amorphous HfO2 with 6.7 OH per nm², then modified (OH replaced by F: 0.8 per nm²), recoil ejection of HfF from the surface, kick along the outward normal to the group HfF as a whole, which has 6 Hf-O bonds to the surface and whose Hf lies 1.67 Å below the highest atom, 1.19 nm² cell at 0 K, one trajectory after a recoil of 15.4 eV; r²SCAN molecular dynamics (remark: may be off, as the trajectory didn't conserve energy well; the fragment may still share charge with the slab where its flight was stopped; a learned potential made the glass); HfF kinetic energy perpendicular to the surface at 13.3 fs: 13.57 eV; HfF kinetic energy perpendicular to the surface at 28.3 fs: 10.64 eV; HfF kinetic energy perpendicular to the surface at 44.8 fs: 8.08 eV; HfF kinetic energy perpendicular to the surface at 64.3 fs: 7.19 eV; HfF kinetic energy perpendicular to the surface at 82.3 fs: 5.99 eV; HfF kinetic energy perpendicular to the surface at 107.8 fs: 2.87 eV
polar o-HfO2 with 25% of the cations replaced by Sn, stress-free, one quasi-random Hf24Sn8O64 cell; r²SCAN+rVV10; mass density ρ: 9.743 g/cm³; effective polar phonon frequency: 293 1/cm
gaseous SbOCl2, name: dichlorooxoantimony; r²SCAN-D4//ωB97X-D3(BJ) (remark: not checked against measurements); IP_vert: 10.45 eV; adiabatic ionization energy (rearranged cation): 9.40 eV; vertical electron affinity (VEA): 3.51 eV; EA_adiab: 3.99 eV; vertical detachment energy of the anion: 4.21 eV
the Σ3 (111)[1-10] symmetric tilt grain boundary in CsCl-type RuAl; r2SCAN (remark: not checked against measurements); GB energy: 1.557 J m-2; area-normalised excess volume: 0.43 Å
pre-reaction complex of the gas-phase insertion ScCl3 + SiF2 → Sc(SiClF2)Cl2, singlet; ωB97M-V//ωB97X-D3(BJ) (remark: not checked against measurements); H_rel (298 K, separated reactants as zero): -109.1 kJ mol⁻¹
SiH3F adsorbed on Ni-terminated δ-Ni2Si(100) (axes b < a < c); r²SCAN+rVV10//rev-vdW-DF2 (remark: the same calculation in rev-vdW-DF2 missed its lab check on binding energies); free energy of adsorption with harmonic vibrational contributions at 200 °C and 10 Pa: -0.94 eV; free energy of adsorption with harmonic vibrational contributions at 300 °C and 10 Pa: -0.70 eV; free energy of adsorption with harmonic vibrational contributions at 400 °C and 10 Pa: -0.45 eV
H–Si(111) (one Si–H bond per top-layer atom), C atom (in CHF2; bonded to H and 2 F, and to Si of the surface) of reacted CF2 (turned into CHF2 (with H from the slab, on Si)), coverage 0.87 per nm²; r²SCAN on r²SCAN+rVV10 geometries (remark: other products may be lower); ground-state Bader charge of C: 0.54 e; Bader charge on core-ionised C, counting the hole's positive charge: 0.00 e; Bader electrons gained by the adsorbate upon core-hole creation (overestimates the charge transfer): 0.32
an adlayer of cod on Ir(211), 1.09 nm² cell, cod: 1,5-cyclooctadiene; rev-vdW-DF2 (remark: not checked against measurements; a forced packing, past saturation); coverage-averaged adsorption energy at 3.7/nm², per adsorbate, negative when stable: -1.55 eV
Si0.5Ge0.5(100), with OH on each dimer's Si and H on its Ge, on alternate sides of the row, reaction O-H* + MoO2Cl2 → O-MoO2Cl* + HCl (first ligand exchange), 1.22 nm² cell; RPBE//r²SCAN+rVV10 (remark: not checked against measurements; one random arrangement of the alloy); adsorption energy of the reactant before it reacts (negative values mean binding): 0.22 eV; E_rxn (separated products vs. separated reactants): 0.07 eV; pre-desorption reaction energy, from separated reactants to adsorbed products: 0.01 eV; desorption energy of the gaseous product: 0.06 eV
freestanding (001)-oriented Hf0.5Zr0.5O2 thin film 8 cation layers thick, cut from the ferroelectric orthorhombic Pca2_1 phase, polar axis c, Hf and Zr in alternate planes, with 1 × (F⁻ added on the positive face and O replaced by F on the negative face) per 26 Å² cell; r²SCAN+rVV10 (remark: not checked against measurements; the k-mesh can miss a band edge); bulk-based EA of the positively polarized surface: 2.22 eV; depth of the bulk conduction band minimum below the vacuum level of the negative polar face: 2.99 eV
aqueous Si-O hydrolysis of low-k OSG (cluster model Si(CH3)(OH)2-OSi(OH)3), 3 further explicit waters, in pure water, associative path; LC-ωPBE-D3(BJ)/SMD//B3LYP-D4 (remark: this method missed its lab check; the change with temperature is unreliable); log10 of the Eyring rate constant per bond (s⁻¹) in pure water at 80 °C: -3.9; log10 of the Eyring rate constant per bond (s⁻¹) in pure water at 160 °C: -2.7
platinum [Fm-3m], Mg–vacancy pair, in the lowest form on its migration path; RPBE (remark: a rival form or path lies close; the same calculation in PBEsol missed its lab check); Ω_rel: -7.1 Å3
amorphous Si3N4 film surface (4.3 NH2/nm² and 4.3 NH/nm²) against amorphous SiO2 film surface (4.1 OH/nm²), initial uptake of MoCl5 after the inhibitor trimethoxy(propyl)silane (100 Pa; a full layer wherever it stays), precursor at 10 Pa; transition-state theory on rev-vdW-DF2//r²SCAN+rVV10 (no better than guessing on published processes) (remark: this method missed its lab check on sticking probabilities; first steps on ideal surfaces, not a film's selectivity; one patch of a glass that a learned potential made; the limits are for a further step that takes 1 s or no time; the slab has a lower form; this approach missed its lab check on selectivity; uptake on Si3N4 may be too high; uptake on SiO2 may be too low); lower bound of log10 of the Si3N4-to-SiO2 uptake-rate ratio at 550 °C: 1.5; upper-bound log10 uptake-rate ratio Si3N4/SiO2 at 550 °C: 2.5
hydroxylated (101) surface of α-cristobalite SiO2, 4.9 OH nm⁻², all single silanols, reaction O-Sn(NMe2)3* + OH → O-Sn(NMe2)2(NMeCH2)* + H2O (hydrogen abstraction by a radical; following O-H* + Sn(NMe2)4 → O-Sn(NMe2)3* + HNMe2; the grafted Sn is bonded to one O of the surface), 1.63 nm² cell; ωB97M-V//r²SCAN+rVV10 (remark: not checked against measurements); E_rxn (separated products vs. separated reactants): -1.22 eV; reaction energy at the most stable site found, from separated reactants to separated products: -1.47 eV; pre-desorption reaction energy, from separated reactants to adsorbed products: -1.71 eV; desorption energy of the gaseous product: 0.49 eV
bare W(110) surface, reaction C4H12NSi* + H2 → C4H13NSi + H* at a full inhibitor layer of bis(dimethylamino)dimethylsilane (bound by SiMe2(NMe2)2 → SiC4H12N* + C2H6N*; 1.3 per nm²), 1.48 nm² cell; r²SCAN+rVV10 (remark: the saddle covers only an earlier part of the step; the saddle may be that of another motion); Bader net atomic charge of the reacting Si at the saddle point: 1.83 e; Bader net atomic charge of the reacting C at the saddle point: -0.78 e; Bader net atomic charge of the reacting N at the saddle point: -1.45 e
adsorption layer of CO on the molybdenum/nitrogen-terminated (001) facet of beta-phase Mo2N, 1.08 nm² cell; rev-vdW-DF2 (remark: not checked against measurements); coverage-averaged adsorption energy at 0.9/nm², per adsorbate, negative when stable: -2.04 eV; coverage-averaged adsorption energy at 3.7/nm², per adsorbate, negative when stable: -1.93 eV; coverage-averaged adsorption energy at 5.6/nm², per adsorbate, negative when stable: -1.74 eV; coverage-averaged adsorption energy at 9.3/nm², per adsorbate, negative when stable: -1.61 eV; coverage-averaged adsorption energy at 11.1/nm², per adsorbate, negative when stable: -1.54 eV; coverage-averaged adsorption energy at 12.0/nm², per adsorbate, negative when stable: -1.42 eV
polar orthorhombic (Pca21) ZrO2, (001) film at +1% biaxial strain, uniform polarization reversal with the polar and spacer layers swapping roles; PBEsol (remark: not checked against measurements); ferroelectric switching barrier: 43.6 meV per formula unit; ½ΔP on switching, c-axis component: 50.8 μC cm⁻²
reaction Rh(C2H4)2(Cp)* → Rh(cyclo[CCHCHCHCH])(C2H4)2* + H* on Rh(111) precovered with 1.9 (Cp) per nm², 1.57 nm² cell; harmonic transition-state theory on optB88-vdW//rev-vdW-DF2 (remark: the same calculation in rev-vdW-DF2 missed its lab check on clean surfaces' barriers; any barrier to entering the layer is left out; may be too fast, as any rise to the separated fragments isn't counted); log10 γ (reaction probability per gas-phase collision with the surface, no blocking by the layer, 300 °C): 0.0
B-substituted wurtzite GaN (16.7% cation-site substitution), (0001) film at -2% biaxial strain, one quasi-random Ga40B8N48 cell, single domain; r2SCAN (remark: not checked against measurements); e33: -0.17 C/m²; e31: -0.57 C/m²; e15: -0.34 C/m²; e31,f: -0.53 C/m²
interstitial H in a stack of amorphous Al2O3 between Mo(110) electrodes, 1.3 Å from the electrode's outer plane at interface 1, 8.9×10¹³ per cm²; HSE06 (remark: one site in one model); number of electrons the electrode gains from the defect, from Bader analysis: -0.32; Bader charge of the H atom: -0.49 e
aqueous GeHF2-SiH3 + F⁻ reaction (Ge–Si cleavage, SiGe cluster model), 3 further explicit waters, etchant at 1 mol/L, associative path; LC-ωPBE-D3(BJ)/SMD//B3LYP-D4 (remark: this method missed its lab check); free energy of TS4 (2 hydrogen transfers) relative to the isolated reactants at 25 °C: 145.3 kJ mol⁻¹; product-complex free energy at 25 °C, referenced to the free reactants: -16.5 kJ mol⁻¹
hexafluoroacetylacetone (enol) adsorbed on bare RuO2(110), coverage 0.85 per nm², reacted: split into C5HO2F6 (on Ru) and H (on O), 1 O-H bond opened; r²SCAN+rVV10 (remark: this method missed its lab check; the slab's magnetism is unchecked; the slab's magnetism is probably much exaggerated; other products may be lower); reactive adsorption energy E_ads vs. gas-phase adsorbate (more negative = stronger binding): -2.92 eV
BPSG with an atomic ratio B:P:Si = 3:2:14 (modeled as Si28B6P4O75), reaction B-O + H2 → B-H + H-O of one molecule with one B-O bond, at one 1.35 Å bond picked as typical, with the attacked B bonded to 3 O, and the leaving O to 1 B and 1 Si at an angle of 149° to the bond; r²SCAN on r²SCAN+rVV10 geometries (remark: the same calculation in r2SCAN+rVV10 missed its lab check on reaction energies; the glass is a bond-switching model; the attacked bond doesn't fully break); energy change on reaction, starting from the free gas and the gas-free glass (negative when favoured): 0.82 eV
substitutional Zr on the Al site at the 180° domain wall lying in the (10-10) plane of wurtzite AlN, the zigzag inversion boundary IDB*, charge +1, one defect per 93 Å² of wall; r²SCAN+rVV10 (remark: not checked against measurements; uncorrected for its images' field, which can attract the wall); Eb to the domain wall (positive if attractive): 0.016 eV; absolute energy difference between the two domains: 0.000 eV